Calculated properties

When Hf2TeSH2Br2 in Pm, #6 is calculated with RPA@r2SCAN, the energy relative to the composition-weighted average of HfSHBr and HfTeHBr in their R3m forms is 9.520 meV per atom.